DFT results

We ran PBEsol on HSE06 geometries on a complex of Fe on the Ga site and P on the N site in gallium(III) nitride (charge +1, spin 2, about C3v symmetry, nucleus: Ga with 4 N at 1.94 to 1.96 Å, 3.24 Å from the atom with the most spin, mean of 6 alike) (remark: may be spin-contaminated; the isotropic part lacks core polarization) and found that its isotropic ⁶⁹Ga hyperfine coupling a is 15.4 MHz and its axial ⁶⁹Ga hyperfine coupling b (A∥ = a + 2b) is 1.74 MHz.

When the band of the bend of OH bonded to Si (mixed with the antisymmetric N-C stretch of CH3 bonded to N; rock of CH3 bonded to N; the higher in wavenumber of 2 such; 2 modes per cell) at the reacting site before the step O-H* + O-Hf(C5H5)(NMe2)2* → (O)2Hf(C5H5)(NMe2)* + HNMe2 (earlier: HfCp(NMe2)3 binds at O-H and loses NMe2 as HNMe2) on SiO₂ (amorphous, surface OH: 4.1 nm⁻²) (1.5 nm² cell) is calculated with r2SCAN+rVV10 (remark: such values missed their lab check in r2SCAN+rVV10; one small patch, and a learned potential made the glass), the harmonic wavenumber of the band's lowest mode is 1117 cm-1 and the harmonic wavenumber of the band's highest mode is 1149 cm-1.

When Mg on Si's site next to Si on C's site in 4H-SiC (P63mc) (on the quasi-cubic site of C and the quasi-cubic site of Si, net spin 1 μB at charge +1 and 0 μB at charge 0, in a metastable form at charge +1) is calculated with r²SCAN (remark: one charge is never the lowest (negative U); such energies were too low in their lab check), the vertical emission energy if radiative (electron capture at charge +1) is 2.17 eV, the vertical photoionization energy (electron release from charge 0) is 2.57 eV and the vertical photoionization energy (hole release from charge +1) is 0.43 eV.

We ran r2SCAN+rVV10 on polar orthorhombic (Pca21) ZrO₂ with Sc on 12.5% of the cation sites and compensating vacancies on 3.12% of the O sites ((001) film at 0% biaxial strain, one quasi-random Zr28Sc4O62 cell) and found that its mean Bader charge of Sc is 2.12 e, its mean Bader charge of Zr is 2.68 e and its mean Bader charge of O is -1.35 e.